r²SCAN+rVV10 run on amorphous As18Ge15Se67 (remark: a learned potential made the glass) finished: electronic dielectric constant ε_el = 6.91, relative permittivity ε_r (static) = 9.15
r²SCAN+rVV10 run on amorphous (ZrO2)0.682(La2O3)0.176(SiO2)0.141 (remark: a learned potential made the glass) finished: electronic dielectric constant ε_el = 4.20, relative permittivity ε_r (static) = 22.5
r²SCAN+rVV10 run on amorphous As11Se89 (remark: a learned potential made the glass) finished: electronic dielectric constant ε_el = 7.65, relative permittivity ε_r (static) = 9.34
r²SCAN+rVV10 run on amorphous (HfO2)0.564(MgO)0.41(La2O3)0.026 (remark: a learned potential made the glass) finished: electronic dielectric constant ε_el = 3.87, relative permittivity ε_r (static) = 18.4
r²SCAN+rVV10 run on amorphous (HfO2)0.67(MgO)0.33 (remark: a learned potential made the glass) finished: electronic dielectric constant ε_el = 3.99, relative permittivity ε_r (static) = 18.0
r²SCAN+rVV10 run on amorphous As29Sb22Te19Se30 (remark: a learned potential made the glass) finished: electronic dielectric constant ε_el = 13.5, relative permittivity ε_r (static) = 24.6
r²SCAN+rVV10 run on amorphous Si0.58Al0.42O1.131N0.44 (remark: a learned potential made the glass) finished: electronic dielectric constant ε_el = 2.94, relative permittivity ε_r (static) = 7.44
r²SCAN+rVV10 run on amorphous (ZrO2)0.53(TiO2)0.47 (remark: a learned potential made the glass) finished: electronic dielectric constant ε_el = 5.01, relative permittivity ε_r (static) = 25.4
r²SCAN+rVV10 run on amorphous Ge31Te48Se21 (remark: a learned potential made the glass) finished: electronic dielectric constant ε_el = 12.4, relative permittivity ε_r (static) = 21.1
r²SCAN+rVV10 run on amorphous As19Sb50S31 (remark: a learned potential made the glass) finished: electronic dielectric constant ε_el = 17.5, relative permittivity ε_r (static) = 32.5
r²SCAN+rVV10 run on amorphous (Ta2O5)0.433(HfO2)0.425(Al2O3)0.142 (remark: a learned potential made the glass) finished: electronic dielectric constant ε_el = 4.13, relative permittivity ε_r (static) = 17.2
r²SCAN+rVV10 run on amorphous (Al2O3)0.199(Ta2O5)0.043(TeO2)0.758 (remark: a learned potential made the glass) finished: electronic dielectric constant ε_el = 3.85, relative permittivity ε_r (static) = 15.1
r²SCAN+rVV10 run on amorphous Si oxynitride with 69% N (remark: a learned potential made the glass) finished: electronic dielectric constant ε_el = 3.43, relative permittivity ε_r (static) = 6.78
r²SCAN+rVV10 run on amorphous Si51C21N15H13 (density 2.253 g/cm³) (remark: a learned potential made the glass) finished: electronic dielectric constant ε_el = 7.47, relative permittivity ε_r (static) = 11.3
r²SCAN+rVV10 run on amorphous (SnO2)0.407(Ga2O3)0.198(ZnO)0.395 (remark: a learned potential made the glass) finished: electronic dielectric constant ε_el = 4.07, relative permittivity ε_r (static) = 14.2
r²SCAN+rVV10 run on amorphous (HfO2)0.679(Al2O3)0.212(SiO2)0.109 (remark: a learned potential made the glass) finished: electronic dielectric constant ε_el = 3.66, relative permittivity ε_r (static) = 14.3
r²SCAN+rVV10 run on amorphous (SnO2)0.54(Ga2O3)0.255(In2O3)0.204 (remark: a learned potential made the glass) finished: electronic dielectric constant ε_el = 4.14, relative permittivity ε_r (static) = 15.1
r²SCAN+rVV10 run on amorphous Hf0.77Si0.23O1.333N0.444 (remark: a learned potential made the glass) finished: electronic dielectric constant ε_el = 4.59, relative permittivity ε_r (static) = 18.2
r²SCAN+rVV10 run on amorphous As29Se71 (remark: a learned potential made the glass) finished: electronic dielectric constant ε_el = 8.05, relative permittivity ε_r (static) = 11.5
r²SCAN+rVV10 run on amorphous (In2O3)0.67(Ga2O3)0.33 (remark: a learned potential made the glass) finished: electronic dielectric constant ε_el = 4.25, relative permittivity ε_r (static) = 15.5
r²SCAN+rVV10 run on amorphous Ti60Si20La14Hf6 oxide (remark: a learned potential made the glass) finished: electronic dielectric constant ε_el = 4.46, relative permittivity ε_r (static) = 20.3
r²SCAN+rVV10 run on amorphous Ge44Te12Se44 (remark: a learned potential made the glass) finished: electronic dielectric constant ε_el = 10.9, relative permittivity ε_r (static) = 19.5
r²SCAN+rVV10 run on amorphous In71Ga19Si10 oxide (remark: a learned potential made the glass) finished: electronic dielectric constant ε_el = 4.11, relative permittivity ε_r (static) = 14.1
r²SCAN+rVV10 run on amorphous Si75P25 oxide (remark: a learned potential made the glass) finished: electronic dielectric constant ε_el = 2.14, relative permittivity ε_r (static) = 4.01